Calculated properties

We ran transition-state theory on ωB97M-V//r2SCAN+rVV10 on the ligand transfer F* + CF3COOH → CF3COO* + HF, which hands CF3COO to a top Si atom (originally bonded to 3 O and 1 F) on F-covered α-cristobalite SiO2(101), 4.9 F per nm² (lateral cell area of 1.63 nm²) (remark: r2SCAN+rVV10 missed its lab check on barriers) and found that its log10 of the rate of crossing the barrier in s⁻¹ (from the gas at 1 Torr, per free site, 150 °C) is -9.2, its log10 of the rate of crossing the barrier in s⁻¹ (from the gas at 1 Torr, per free site, 250 °C) is -7.4, its log10 of the rate of crossing the barrier in s⁻¹ (from the gas at 1 Torr, per free site, 350 °C) is -6.2, its log10 of the rate constant of crossing the barrier in s⁻¹ (from the adsorbed state, 150 °C) is -2.7, its log10 of the rate constant of crossing the barrier in s⁻¹ (from the adsorbed state, 250 °C) is 0.0 and its log10 of the rate constant of crossing the barrier in s⁻¹ (from the adsorbed state, 350 °C) is 1.9.
When the H-Pt pair (H_i–Pt_Si) in diamond cubic Si (Fd-3m) (lowest-energy configuration for each charge state) is calculated with HSE06 hybrid DFT, the transition level above the valence band top at a hydrostatic volume change of -1.5% (+1/0) is 0.342 eV, the transition level above the valence band top at a hydrostatic volume change of +1.5% (+1/0) is 0.339 eV, the transition level above the valence band top at -2% biaxial strain in the (001) plane in the most favourable orientation (+1/0) is 0.296 eV, the transition level above the valence band top at -1% strain under uniaxial stress along [110] in the most favourable orientation (+1/0) is 0.244 eV and the transition level above the valence band top at +1% strain under uniaxial stress along [110] in the most favourable orientation (+1/0) is 0.368 eV.
When a Ga atom (bonded to 5 O; to 4 O without the defect; 3.24 Å from the defect) at an O vacancy (charge +2; the missing O was bonded to 1 In and 2 Ga; nearest metals In at 2.4 Å, Ga at 2.5 Å, Ga at 2.6 Å, Ga at 2.8 Å and Ga at 3.2 Å) in amorphous oxide of In and Ga in the atomic ratio 1:2 is calculated with r2SCAN meta-GGA (remark: not checked against measurements; a learned potential made the glass; includes a lasting rearrangement of the glass; without the cell's charged background, about 0.2 eV higher per unit of positive charge; with the core hole its sign may differ), the initial-state Ga 1s binding-energy shift (relative to its element's mean in the defect-free film) is -0.21 eV and the initial-state Ga 1s binding-energy shift (relative to the same atom without the defect) is 0.05 eV.
We ran r2SCAN molecular dynamics on one impact of a neutral 25 eV O atom on pristine Cu(111) (perpendicular impact on a slab at 0 K, lateral offsets of 0.71 and 1.90 Å from two uppermost Cu atoms, depth positive below the highest host atom and negative above) (remark: the total energy wasn't well conserved; one trajectory, not a mean) and found that its kinetic energy of the projectile (at 0.5 fs) is 24.83 eV, its kinetic energy of the projectile (at 4.1 fs) is 26.07 eV, its kinetic energy of the projectile (at 7.6 fs) is 27.70 eV, its kinetic energy of the projectile (at 11.3 fs) is 16.89 eV, its kinetic energy of the projectile (at 12.6 fs) is 11.82 eV and its kinetic energy of the projectile (at 16.1 fs) is 17.77 eV.
When Ir on Zn's site in wurtzite ZnO (P63mc) (net spin 0 μB at charge +3 and 1 μB at charge +2) is calculated with HISS (remark: the carrier changes its orbital on the way; from an extrapolated curve; such barriers missed their lab check, and real ones can be far lower), the classical capture barrier from the configuration-coordinate curves (electron capture at charge +3) is 0.22 eV.
We ran r2SCAN+rVV10 on a surface O atom (bonded to Ga, and to Al of the adsorbate; 0.1 Å below the adsorbate-free surface's top heavy atom) beside the adsorbed product of the step O-H* + AlMe3 → O-AlMe2* + CH4 on GaAs(110) fully covered with Ga-OH and As-H groups (one OH per top Ga, one H per top As) (adsorbed at a surface density of 0.74 × 10¹⁴ per cm²) (remark: the surface is metastable, as it has a lower form; the product may have lower forms) and found that its bond length O-Ga is 1.77 Å and its bond length O-Al (to the adsorbate) is 1.76 Å.
We ran r2SCAN+rVV10//rev-vdW-DF2 on the reaction Ir(EtCp)(cod)* + O* → Ir(cyclo[CCH2CH2CHCHCH2CH2CH])(EtCp)* + OH* on Ir(100) (cod: 1,5-cyclooctadiene) (remark: the same calculation in rev-vdW-DF2 missed its lab check; a lower minimum lies just before the saddle) and found that its activation barrier from the separately adsorbed reactants is 1.79 eV.
We ran HSE06 ΔSCF on r2SCAN+rVV10 geometries on a C atom (in CH3Al; bonded to 3 H and Al) of the adsorbed product of the step AlMe2* → AlMe* + Me* (earlier: AlMe3 monomer dissociates at its bond to Me) on clean (101) face of TiO2 in the anatase structure (adsorbed at a surface density of 0.86 × 10¹⁴ per cm²) (remark: not checked against measurements; the product may have lower forms) and found that its core-level C 1s binding-energy shift (relative to C bonded to 3 H and Al in gaseous AlMe3) is -0.46 eV.
We ran LAK on r2SCAN geometries on an H atom (of a hydroxyl; nearest O at 1.019 and 1.53 Å; its O has Ga at 1.98 Å (which has 5 O), Zn at 1.98 Å (4 O), Zn at 2.00 Å (4 O)) at interstitial H (charge +1; as a hydroxyl; nearest metals Zn at 2.3 Å, Ga at 2.3 Å, Zn at 2.4 Å, Ga at 2.6 Å and Ga at 2.6 Å) in amorphous oxide of Ga and Zn in the atomic ratio 1:1 (remark: such values missed their lab check, which had only other elements; a learned potential made the glass) and found that its quadrupole coupling C_Q of ²H is 0.144 MHz and its field-gradient asymmetry η is 0.05.
When gaseous CuCl(NMe3) (name: chloro(trimethylamine)copper) is calculated with CCSD(T)//ωB97X-D3(BJ) (remark: not checked against measurements), the vertical ionization energy is 8.82 eV and the adiabatic ionization energy is 8.78 eV.
We ran r2SCAN ΔSCF on r2SCAN+rVV10 geometries on a surface Hf atom (bonded to 6 O, and to O of the adsorbate; 1.4 Å below the adsorbate-free surface's top heavy atom; one of 2 alike) beside reacted CF3COOH (split into C2F3O2 (on Hf) and H (on O)) on bare monoclinic HfO2(-111) (coverage 0.76 per nm²) (remark: its lab check passed, but had no case like this; its calibration, in a metal, may not carry over; other products may be lower; less sure for a transition metal in a compound) and found that its core-level Hf 4f7/2 binding energy (from the vacuum level of the adsorbate-free surface, calibrated to one measured line) is 21.60 eV.
When a rutile TiO2 supercell (16 formula units) containing 1 interstitial H plus 1 Er substituting for Ti (configuration: lowest energy found, geometry: stress-free, space group: P1, axes: ideal rutile with a ≤ b, single domain, 0 K, fixed strain) is calculated with DFT-LDA (remark: the same calculation in r2SCAN+rVV10 missed its lab check; the rutile cell can't hold a distortion that may lower it; the cell is polar, so this may be a frozen ferroelectric's response; undoped rutile TiO2 comes out much too soft), the mean static permittivity is 190, the static permittivity along a is 138, the static permittivity along b is 170 and the static permittivity along c is 261.